Simulation summary

r²SCAN + spin-orbit coupling + Boltzmann transport with a constant relaxation time gives A15 GaNb₃ (r2SCAN lattice parameters and atomic positions) (remark: the same calculation in r2SCAN missed its lab check on Hall coefficients for a constant mean free path; the lattice has imaginary phonons at 295 K in one or more functionals; the mean Hall coefficient's sign depends on the scattering that is assumed) an ordinary RH at 295 K (low-field limit, negative if electron-like) of 0.796 ×10⁻¹⁰ m³/C.
RPBE + Boltzmann transport with electron-phonon scattering gives Au₂Y (space group I4/mmm) (remark: the same calculation in r2SCAN missed its lab check on Hall coefficients for a constant mean free path; the functionals disagree on the Hall coefficient's sign) an ordinary Hall coefficient R0 at 295 K in a weak field parallel to a (negative for electron-like carriers) of -1.44 ×10⁻¹⁰ m³/C, a normal Hall coefficient at 295 K in a weak magnetic field parallel to c (negative for n-type conduction) of 2.29 ×10⁻¹⁰ m³/C and a direction-averaged initial slope dρ_H/dB of the ordinary Hall resistivity at 295 K (negative if electron-like) of -0.198 ×10⁻¹⁰ m³/C.
PBEsol + Boltzmann transport with a constant mean free path gives Cd₂Rb₅Tl₁₁ (space group Amm2) (r²SCAN meta-GGA geometry, axes labelled b, c, a from longest to shortest) (remark: the same calculation in r2SCAN missed its lab check; may not be converged; so anisotropic that a polycrystal's value can lie far from the mean) an ordinary Hall coefficient R0 at 295 K in a weak field parallel to a (negative for electron-like carriers) of 0.700 ×10⁻¹⁰ m³/C, a weak-field ordinary Hall coefficient at 295 K with the magnetic field along the b axis of 20.4 ×10⁻¹⁰ m³/C, a normal Hall coefficient at 295 K in a weak magnetic field parallel to c (negative for n-type conduction) of 38.3 ×10⁻¹⁰ m³/C and a direction-averaged initial slope dρ_H/dB of the ordinary Hall resistivity at 295 K (negative if electron-like) of 19.8 ×10⁻¹⁰ m³/C.
r²SCAN + Boltzmann transport with a constant mean free path gives CoIn₃ (space group P4₂/mnm) (r2SCAN lattice parameters and atomic positions) (remark: this method missed its lab check; the mean Hall coefficient's sign depends on the scattering that is assumed; the bands' parts of the mean Hall coefficient nearly cancel, so unequal scattering could change even its sign) an ordinary Hall coefficient R0 at 295 K in a weak field parallel to a (negative for electron-like carriers) of 6.73 ×10⁻¹⁰ m³/C, a normal Hall coefficient at 295 K in a weak magnetic field parallel to c (negative for n-type conduction) of -11.5 ×10⁻¹⁰ m³/C and a direction-averaged initial slope dρ_H/dB of the ordinary Hall resistivity at 295 K (negative if electron-like) of 0.635 ×10⁻¹⁰ m³/C.
LAK + Boltzmann transport with a constant mean free path gives YHg3 (space group P63/mmc) (r2SCAN structure) (remark: the same calculation in r2SCAN missed its lab check; the mean Hall coefficient's sign depends on the scattering that is assumed) an ordinary Hall coefficient R0 at 295 K in a weak field parallel to a (negative for electron-like carriers) of -1.21 ×10⁻¹⁰ m³/C, a normal Hall coefficient at 295 K in a weak magnetic field parallel to c (negative for n-type conduction) of 2.92 ×10⁻¹⁰ m³/C and a direction-averaged initial slope dρ_H/dB of the ordinary Hall resistivity at 295 K (negative if electron-like) of 0.164 ×10⁻¹⁰ m³/C.
LAK + Boltzmann transport with a constant mean free path gives hexagonal rhodium monoboride (r2SCAN lattice parameters and atomic positions) (remark: the same calculation in r2SCAN missed its lab check; a component's sign depends on the scattering that is assumed) an ordinary Hall coefficient R0 at 295 K in a weak field parallel to a (negative for electron-like carriers) of 1.46 ×10⁻¹⁰ m³/C, a normal Hall coefficient at 295 K in a weak magnetic field parallel to c (negative for n-type conduction) of 0.508 ×10⁻¹⁰ m³/C and a direction-averaged initial slope dρ_H/dB of the ordinary Hall resistivity at 295 K (negative if electron-like) of 1.14 ×10⁻¹⁰ m³/C.
r²SCAN + spin-orbit coupling + Boltzmann transport with a constant mean free path gives CInZr₂ MAX phase (r2SCAN lattice parameters and atomic positions) (remark: the same calculation in r2SCAN missed its lab check; the mean Hall coefficient's sign depends on the scattering that is assumed; so anisotropic that a polycrystal's value can lie far from the mean) an ordinary Hall coefficient R0 at 295 K in a weak field parallel to a (negative for electron-like carriers) of -0.442 ×10⁻¹⁰ m³/C, a normal Hall coefficient at 295 K in a weak magnetic field parallel to c (negative for n-type conduction) of 4.29 ×10⁻¹⁰ m³/C and a direction-averaged initial slope dρ_H/dB of the ordinary Hall resistivity at 295 K (negative if electron-like) of 1.14 ×10⁻¹⁰ m³/C.
HSE06 + Boltzmann transport with a constant relaxation time gives CoGa₈Lu₂ (space group P4/mmm) (r2SCAN lattice parameters and atomic positions) (remark: the same calculation in r2SCAN missed its lab check on Hall coefficients for a constant mean free path; so anisotropic that a polycrystal's value can lie far from the mean) an ordinary Hall coefficient R0 at 295 K in a weak field parallel to a (negative for electron-like carriers) of -1.41 ×10⁻¹⁰ m³/C, a normal Hall coefficient at 295 K in a weak magnetic field parallel to c (negative for n-type conduction) of -3.44 ×10⁻¹⁰ m³/C and a direction-averaged initial slope dρ_H/dB of the ordinary Hall resistivity at 295 K (negative if electron-like) of -2.09 ×10⁻¹⁰ m³/C.
HSE06 + Boltzmann transport with a constant mean free path gives Td-tantalum iridium telluride (crystal structure from r²SCAN, cell edges a, b, c in order of increasing length) (remark: the same calculation in r2SCAN missed its lab check; without dispersion, so weakly bound layers or chains may lie too far apart; its Fermi surface is small, so slight doping could change this greatly; this method found a gap on its coarse mesh, which may be false; a component's sign depends on the scattering that is assumed; so anisotropic that a polycrystal's value can lie far from the mean; numerically unsure, as it hardly conducts in one direction) an ordinary Hall coefficient R0 at 295 K in a weak field parallel to a (negative for electron-like carriers) of 458 ×10⁻¹⁰ m³/C, a weak-field ordinary Hall coefficient at 295 K with the magnetic field along the b axis of 190 ×10⁻¹⁰ m³/C, a normal Hall coefficient at 295 K in a weak magnetic field parallel to c (negative for n-type conduction) of 398 ×10⁻¹⁰ m³/C and a direction-averaged initial slope dρ_H/dB of the ordinary Hall resistivity at 295 K (negative if electron-like) of 349 ×10⁻¹⁰ m³/C.
PBEsol + Boltzmann transport with a constant mean free path gives CuLi₂P (space group P6₃/mmc) (r2SCAN lattice parameters and atomic positions) (remark: the same calculation in r2SCAN missed its lab check; so anisotropic that a polycrystal's value can lie far from the mean) an ordinary Hall coefficient R0 at 295 K in a weak field parallel to a (negative for electron-like carriers) of -17.6 ×10⁻¹⁰ m³/C, a normal Hall coefficient at 295 K in a weak magnetic field parallel to c (negative for n-type conduction) of 22.4 ×10⁻¹⁰ m³/C and a direction-averaged initial slope dρ_H/dB of the ordinary Hall resistivity at 295 K (negative if electron-like) of -4.25 ×10⁻¹⁰ m³/C.
r²SCAN + spin-orbit coupling + Boltzmann transport with a constant mean free path predicts that LaPbPd (space group P-62m) (r2SCAN lattice parameters and atomic positions) (remark: the same calculation in r2SCAN missed its lab check; so anisotropic that a polycrystal's value can lie far from the mean) has an ordinary Hall coefficient R0 at 295 K in a weak field parallel to a (negative for electron-like carriers) of 3.12 ×10⁻¹⁰ m³/C, a normal Hall coefficient at 295 K in a weak magnetic field parallel to c (negative for n-type conduction) of -22.3 ×10⁻¹⁰ m³/C and a direction-averaged initial slope dρ_H/dB of the ordinary Hall resistivity at 295 K (negative if electron-like) of -5.37 ×10⁻¹⁰ m³/C.
PBEsol + Boltzmann transport with a constant relaxation time predicts that CGe₃Y₅ (space group P6₃/mcm) (r2SCAN lattice parameters and atomic positions) (remark: the same calculation in r2SCAN missed its lab check on Hall coefficients for a constant mean free path; so anisotropic that a polycrystal's value can lie far from the mean) has an ordinary Hall coefficient R0 at 295 K in a weak field parallel to a (negative for electron-like carriers) of 10.3 ×10⁻¹⁰ m³/C, a normal Hall coefficient at 295 K in a weak magnetic field parallel to c (negative for n-type conduction) of -6.74 ×10⁻¹⁰ m³/C and a direction-averaged initial slope dρ_H/dB of the ordinary Hall resistivity at 295 K (negative if electron-like) of 4.60 ×10⁻¹⁰ m³/C.